formula  space group  system  method  remark  result
CaCuP2  -  (100) film, about 10 Å thick (on the ordered crystal's own axes)  TASK  -  work function φ 3.23 eV
K5AuCl4  C2/m  (010) surface, 8.9 Å film  r²SCAN+rVV10  -  electron affinity 1.20 eV
Sn4AgPt3La2  P-4m2, no. 115  -  HSE  -  D(E) averaged from about 0.4 eV below to about 0.4 eV above E_F 0.355 states/eV per atom
AgAlTe2  I-42d  In substituting for Ag, 1 in 8  r²SCAN+rVV10  doubtful: it includes the strain energy of another functional's geometry  ΔE_sub 1.32 eV
NbTi2HfN4  P4mm, no. 99  Fe(Ti) center (site 1 of 2), 1 out of 8  HSE12s  doubtful: the k-mesh, or the interpolation on it, may be too coarse  total magnetic moment per cell 4.296 Bohr magnetons
Ga2Ag7Au2  C2/m, no. 12  (0 1 0) face, film thickness 4.0 Å  r²SCAN  -  surface energy σ 1.06 J m⁻²
AuNb4SiC2  P-6m2, no. 187  (11-20) face, film thickness 4.8 Å  HSEsol  -  D(E) averaged from about 0.2 eV below to about 0.2 eV above E_F 0.258 states/eV per atom
Ti5GeSi2  Fmmm, no. 69  neutral Ge(Ti) center (14-fold site), 32-atom simulation cell, with respect to the elemental phases  HSE  doubtful: it includes the strain energy of another functional's geometry  E_f 1.73 eV
Zn3PdBa4  Pmm2, no. 25  -  AM05  -  D(E) averaged from about 0.4 eV below to about 0.4 eV above E_F 0.744 states/eV per atom
Ni4SrO8  R-3m, no. 166  -  r²SCAN+rVV10  -  computed HOMO-LUMO gap 0.028 eV
Pd2SnSe3  P-3  neutral Pd vacancy (next to 4 Se and 2 Sn), 36-atom cell, from the pure elements  PET-OMAD-S (machine-learned potential)  -  E_f 1.46 eV
Y2Cu4AlGe3  C222  Sb substituting for Ge (5-fold site), 1 in 9  HSE  -  D(E) averaged from about 0.4 eV below to about 0.4 eV above E_F 0.252 states/eV per atom
MoTaSiC3  Cm, no. 8  -  r²SCAN  -  Θ_D (elastic) 485.8 K
Na3LiMn2Br4Cl4  Pm  -  SCAN  doubtful  average electron effective mass 2.16 mₑ
PtCo8  I4/mmm, no. 139  -  r²SCAN  -  unit cell dimension a 7.599 Å; unit-cell edge length c 3.562 Å
VSi2  I4/mmm, no. 139  neutral v(Si) center, 27 atoms/cell  HSE  -  D(E) averaged from about 0.4 eV below to about 0.4 eV above E_F 0.398 states/eV per atom
TiZrGe4O12  C2, no. 5  neutral V(Ge) center (site 1 of 2), 36-atom simulation cell, with respect to the elemental phases  r²SCAN  -  E_f 10.17 eV
CuYS2  P212121, no. 19  P(S) center (site 1 of 2), 1 out of 16  GGA-PBEsol  -  computed width of the largest electronic gap close to E_F 0.799 eV; computed HOMO-LUMO gap 0.000 eV
Ag2Co6CuIrAl6  I4mm  -  GGA-PBEsol  -  average volume per atom 13.0 Å³/atom
Cu3Au-type Cu3Pd  -  vanadium atom occupying a Pd lattice site, 1 out of 8  r²SCAN  -  unit cell dimension a 3.674 Å; average nearest-neighbor distance at the 12-coordinate dopant site 2.592 Å; ΔV_atom/V_atom 0.204 %
W8Nb2Ta  C2/m, no. 12  -  PET-MAD-S 1.6 (machine-learned potential)  without LO-TO splitting  ω_max(Γ) 225 1/cm
Ni5Pt2Fe2Mn  P4/mmm, no. 123  Au(Ni) center (next to 4 Fe, 4 Ni and 4 Pt), doped with 20% gold  HSE  doubtful: the cell isn't fully relaxed  D(E) averaged from about 0.4 eV below to about 0.4 eV above E_F 0.325 states/eV per atom; electron spin polarization in an energy window around E_F -28.51 %; total magnetic moment per cell 14.61 Bohr magnetons; maximum site-projected spin moment 4.115 Bohr magnetons
Zr3Sn2Se8  C2/m, no. 12  (1 1 0) face, film thickness 6.7 Å  HSE  -  computed lowest direct bandgap 1.437 eV
Al4CuAg  P3m1, no. 156  (11-20) face, film thickness 7.1 Å  GGA-PBEsol  -  surface energy σ 1.18 J m⁻²